Relaxed structures from a DFT study of aniline adsorbed on fluorinated MgO(111), with 13.1 bridging F per nm²

They can include metastable forms and reference structures, such as a clean host or a free molecule. Learned potentials proposed many of the starting structures, and made any amorphous part.

A slab (C6F24H7Mg36NO24), relaxed in r2SCAN+rVV10 with the first 24 atoms held:
98
Lattice="10.2758 0 0 -5.1379 8.8991 0 0 0 28" pbc="T T F"
F 3.424 0.003 5
F 8.561 0.003 5
F 0.855 1.486 5
F 5.992 1.486 5
F -1.715 2.969 5
F 3.424 2.969 5
F 0.855 4.452 5
F 5.992 4.452 5
F -1.714 5.936 5
F 3.424 5.936 5
F -4.283 7.419 5
F 0.855 7.419 5
Mg -0.002 0.003 5.961
Mg 5.136 0.003 5.961
Mg 2.567 1.486 5.961
Mg 7.705 1.486 5.961
Mg -0.002 2.969 5.961
Mg 5.136 2.969 5.961
Mg -2.571 4.452 5.961
Mg 2.567 4.452 5.961
Mg -0.002 5.936 5.961
Mg 5.136 5.936 5.961
Mg -2.571 7.419 5.961
Mg 2.567 7.419 5.961
O 1.711 0.003 7.179
O 6.849 0.003 7.178
O -0.858 1.487 7.177
O 4.28 1.486 7.178
O 1.711 2.969 7.177
O 6.849 2.97 7.178
O -0.858 4.453 7.178
O 4.279 4.452 7.177
O -3.427 5.935 7.179
O 1.711 5.936 7.177
O -0.857 7.419 7.177
O 4.28 7.419 7.179
Mg 3.423 0.002 8.391
Mg 8.563 0.002 8.389
Mg 0.855 1.484 8.389
Mg 5.992 1.487 8.387
Mg -1.715 2.97 8.387
Mg 3.424 2.97 8.388
Mg 0.854 4.453 8.386
Mg 5.992 4.455 8.392
Mg -1.716 5.937 8.392
Mg 3.425 5.936 8.391
Mg -4.283 7.418 8.398
Mg 0.854 7.418 8.388
O -0.005 0.008 9.602
O 5.138 0.004 9.6
O 2.568 1.487 9.603
O 7.705 1.488 9.601
O -0.003 2.971 9.6
O 5.136 2.967 9.602
O -2.57 4.451 9.605
O 2.566 4.451 9.6
O 0 5.935 9.601
O 5.134 5.931 9.602
O -2.566 7.419 9.602
O 2.566 7.419 9.603
Mg 1.714 0.007 10.831
Mg 6.844 0.002 10.808
Mg -0.857 1.484 10.81
Mg 4.283 1.489 10.815
Mg 1.714 2.973 10.807
Mg 6.851 2.968 10.813
Mg -0.857 4.45 10.813
Mg 4.281 4.454 10.819
Mg -3.425 5.934 10.835
Mg 1.707 5.935 10.815
Mg -0.859 7.419 10.819
Mg 4.275 7.418 10.83
F -4.286 7.423 11.739
F 3.437 0.01 11.777
F 8.547 0.011 11.78
F 0.854 1.504 11.779
F 5.997 1.485 11.782
F -1.711 2.964 11.789
F 3.422 2.97 11.782
F 0.854 4.448 11.782
F 5.992 4.439 11.78
F -1.702 5.929 11.779
F 3.412 5.929 11.778
F 0.855 7.42 11.782
H 8.722 1.015 14.267
H -0.11 1.864 14.261
H 2.032 0.805 14.569
N -0.607 1.06 14.608
H -3.065 5.412 14.639
H 4.727 5.407 14.63
C -3.616 6.344 14.623
C 5.269 6.346 14.62
H 3.474 7.525 14.596
C 4.56 7.537 14.597
C -2.943 7.562 14.605
H -1.859 7.582 14.603
C -5.042 8.764 14.577
C -3.642 8.76 14.582

A slab (C6F24H7Mg36NO24), relaxed in r2SCAN+rVV10 with the first 24 atoms held:
98
Lattice="10.2758 0 0 -5.1379 8.8991 0 0 0 28" pbc="T T F"
F 3.424 0.003 5
F 8.561 0.003 5
F 0.855 1.486 5
F 5.992 1.486 5
F -1.715 2.969 5
F 3.424 2.969 5
F 0.855 4.452 5
F 5.992 4.452 5
F -1.714 5.936 5
F 3.424 5.936 5
F -4.283 7.419 5
F 0.855 7.419 5
Mg -0.002 0.003 5.961
Mg 5.136 0.003 5.961
Mg 2.567 1.486 5.961
Mg 7.705 1.486 5.961
Mg -0.002 2.969 5.961
Mg 5.136 2.969 5.961
Mg -2.571 4.452 5.961
Mg 2.567 4.452 5.961
Mg -0.002 5.936 5.961
Mg 5.136 5.936 5.961
Mg -2.571 7.419 5.961
Mg 2.567 7.419 5.961
O 1.711 0.003 7.176
O 6.849 0.003 7.178
O -0.859 1.486 7.178
O 4.28 1.487 7.177
O 1.711 2.969 7.176
O 6.848 2.97 7.178
O -0.859 4.452 7.177
O 4.28 4.453 7.178
O -3.427 5.936 7.177
O 1.711 5.935 7.176
O -0.859 7.418 7.176
O 4.28 7.419 7.177
Mg 3.424 0.002 8.385
Mg 8.561 0.004 8.394
Mg 0.854 1.486 8.387
Mg 5.995 1.488 8.393
Mg 3.424 2.97 8.386
Mg 8.558 2.968 8.393
Mg 0.855 4.452 8.384
Mg 5.993 4.45 8.392
Mg -1.716 5.935 8.385
Mg 3.423 5.937 8.388
Mg 0.855 7.419 8.387
Mg 5.991 7.419 8.388
O 0.003 0.003 9.599
O 5.133 0 9.597
O 2.568 1.486 9.598
O 7.702 1.491 9.604
O 0.002 2.971 9.597
O 5.135 2.971 9.604
O -2.572 4.455 9.604
O 2.567 4.452 9.6
O -0.003 5.935 9.598
O 5.135 5.937 9.601
O -2.57 7.419 9.599
O 2.564 7.415 9.599
Mg 1.709 0.003 10.812
Mg 6.845 0 10.82
Mg -0.854 1.488 10.821
Mg 4.273 1.486 10.804
Mg 1.711 2.972 10.809
Mg -0.855 4.458 10.804
Mg 4.279 4.452 10.81
Mg -3.427 5.936 10.81
Mg 1.711 5.937 10.812
Mg -0.861 7.42 10.809
Mg 4.281 7.417 10.825
Mg 6.85 2.967 10.852
F 8.561 0.004 11.74
F 3.421 0.003 11.781
F 0.866 1.491 11.777
F 5.969 1.473 11.769
F -1.692 2.983 11.769
F 3.422 2.969 11.782
F 0.855 4.454 11.781
F 5.984 4.466 11.783
F -1.714 5.936 11.782
F 3.421 5.928 11.78
F -4.276 7.417 11.78
F 0.844 7.411 11.777
N 7.032 2.652 14.373
H 5.95 0.235 14.518
C 7.721 1.457 14.523
H -0.61 2.379 14.521
C 7.035 0.237 14.562
C 9.807 0.239 14.637
C 9.121 1.441 14.563
C 2.594 7.941 14.636
H 0.615 0.25 14.657
H 6.07 2.642 14.668
H 7.522 3.48 14.669
H 2.043 7.007 14.655
H 4.525 6.991 14.721
C 3.985 7.928 14.674

A slab (C6F24H7Mg36NO24), relaxed in r2SCAN+rVV10 with the first 24 atoms held:
98
Lattice="10.2758 0 0 -5.1379 8.8991 0 0 0 28" pbc="T T F"
F 3.424 0.003 5
F 8.561 0.003 5
F 0.855 1.486 5
F 5.992 1.486 5
F -1.715 2.969 5
F 3.424 2.969 5
F 0.855 4.452 5
F 5.992 4.452 5
F -1.714 5.936 5
F 3.424 5.936 5
F -4.283 7.419 5
F 0.855 7.419 5
Mg -0.002 0.003 5.961
Mg 5.136 0.003 5.961
Mg 2.567 1.486 5.961
Mg 7.705 1.486 5.961
Mg -0.002 2.969 5.961
Mg 5.136 2.969 5.961
Mg -2.571 4.452 5.961
Mg 2.567 4.452 5.961
Mg -0.002 5.936 5.961
Mg 5.136 5.936 5.961
Mg -2.571 7.419 5.961
Mg 2.567 7.419 5.961
O 1.71 0.002 7.176
O 6.848 0.003 7.177
O -0.858 1.486 7.176
O 4.279 1.486 7.178
O 1.711 2.969 7.177
O 6.849 2.969 7.177
O -0.858 4.452 7.176
O 4.279 4.452 7.178
O -3.427 5.935 7.177
O 1.71 5.936 7.176
O -0.859 7.419 7.177
O 4.279 7.418 7.177
Mg 3.423 0.004 8.39
Mg 8.56 0.002 8.385
Mg 0.856 1.486 8.387
Mg 5.99 1.487 8.391
Mg 3.424 2.969 8.396
Mg 8.56 2.969 8.384
Mg 0.856 4.452 8.387
Mg 5.99 4.451 8.391
Mg -1.715 5.936 8.385
Mg 3.423 5.934 8.39
Mg -4.284 7.418 8.387
Mg 0.854 7.419 8.387
O 5.136 0.002 9.602
O 10.273 0.002 9.598
O 2.563 1.482 9.6
O 7.706 1.486 9.599
O -0.004 2.969 9.599
O 5.14 2.969 9.602
O -2.57 4.451 9.6
O 2.563 4.457 9.6
O -0.003 5.936 9.597
O 5.136 5.936 9.602
O -2.572 7.416 9.599
O 2.567 7.421 9.599
Mg 1.712 0.003 10.814
Mg 6.849 0 10.814
Mg 4.28 1.483 10.832
Mg 9.413 1.486 10.801
Mg 1.706 2.969 10.825
Mg 6.846 2.969 10.818
Mg -0.862 4.452 10.801
Mg 4.28 4.455 10.831
Mg -3.426 5.938 10.814
Mg 1.712 5.935 10.813
Mg -0.857 7.416 10.812
Mg 4.281 7.421 10.812
F 3.418 2.969 11.739
F 8.564 0.007 11.779
F 0.838 1.479 11.776
F 6.003 1.48 11.778
F -1.71 2.969 11.784
F 0.84 4.46 11.776
F 6.003 4.458 11.778
F -1.712 5.931 11.78
F 3.422 5.948 11.776
F -4.284 7.421 11.78
F 0.854 7.416 11.78
F -1.716 8.888 11.775
H 0.017 2.186 14.255
H 0.061 3.858 14.264
H 1.98 0.824 14.579
H 4.441 0.762 14.633
C 2.547 1.75 14.594
C 3.932 1.72 14.627
C 4.67 2.899 14.649
N 0.477 3.008 14.611
C 1.863 2.972 14.584
C 3.995 4.115 14.639
C 2.609 4.157 14.606
H 2.092 5.111 14.601
H 5.753 2.87 14.674
H 4.553 5.045 14.655

A slab (C6F24H7Mg36NO24), relaxed in r2SCAN+rVV10 with the first 24 atoms held:
98
Lattice="10.2758 0 0 -5.1379 8.8991 0 0 0 28" pbc="T T F"
F 3.424 0.003 5
F 8.561 0.003 5
F 0.855 1.486 5
F 5.992 1.486 5
F -1.715 2.969 5
F 3.424 2.969 5
F 0.855 4.452 5
F 5.992 4.452 5
F -1.714 5.936 5
F 3.424 5.936 5
F -4.283 7.419 5
F 0.855 7.419 5
Mg -0.002 0.003 5.961
Mg 5.136 0.003 5.961
Mg 2.567 1.486 5.961
Mg 7.705 1.486 5.961
Mg -0.002 2.969 5.961
Mg 5.136 2.969 5.961
Mg -2.571 4.452 5.961
Mg 2.567 4.452 5.961
Mg -0.002 5.936 5.961
Mg 5.136 5.936 5.961
Mg -2.571 7.419 5.961
Mg 2.567 7.419 5.961
O 1.711 0.003 7.176
O 6.849 0.003 7.178
O -0.858 1.486 7.177
O 4.28 1.486 7.177
O 1.711 2.969 7.176
O 6.849 2.969 7.178
O -0.859 4.452 7.177
O 4.279 4.453 7.177
O -3.427 5.935 7.177
O 1.711 5.935 7.177
O -0.859 7.418 7.176
O 4.28 7.419 7.176
Mg 3.425 0.002 8.388
Mg 8.56 0.003 8.388
Mg 0.855 1.486 8.385
Mg 5.993 1.487 8.395
Mg 3.425 2.969 8.387
Mg 8.559 2.969 8.391
Mg 5.993 4.45 8.391
Mg 0.854 4.452 8.386
Mg -1.714 5.935 8.388
Mg 3.423 5.936 8.386
Mg -4.284 7.418 8.385
Mg 0.853 7.42 8.39
O 0 0.003 9.598
O 5.133 0 9.596
O 2.565 1.488 9.6
O 7.708 1.487 9.603
O 0 2.969 9.599
O 5.134 2.973 9.603
O 2.566 4.452 9.601
O 7.705 4.452 9.606
O -0.003 5.932 9.599
O 5.135 5.937 9.598
O -2.572 7.417 9.6
O 2.57 7.417 9.599
Mg 1.707 0.003 10.809
Mg -0.857 1.486 10.809
Mg 4.276 1.483 10.816
Mg 1.711 2.969 10.812
Mg 6.849 2.972 10.846
Mg -0.856 4.455 10.812
Mg 4.279 4.452 10.809
Mg -3.426 5.939 10.81
Mg 1.712 5.934 10.813
Mg -0.859 7.42 10.822
Mg 4.28 7.417 10.811
Mg 1.714 8.898 10.823
F 5.984 1.477 11.747
F 3.41 0.003 11.771
F 8.574 0.002 11.773
F 0.854 1.486 11.78
F -1.697 2.97 11.783
F 3.421 2.972 11.783
F 0.856 4.45 11.781
F 5.983 4.471 11.778
F -1.717 5.933 11.783
F 3.425 5.933 11.781
F -4.284 7.419 11.78
F 0.856 7.41 11.761
N 6.632 2.746 14.427
H 8.28 0.684 14.649
C 6.262 1.427 14.648
H 4.15 1.837 14.647
C 7.23 0.419 14.717
C 4.912 1.067 14.716
H 7.569 2.991 14.702
H 5.955 3.443 14.691
C -0.592 8.634 14.849
H 2.482 7.225 14.894
C 0.373 7.635 14.919
C 1.716 7.991 14.851
H -1.644 8.377 14.892
H 0.083 6.596 15.014
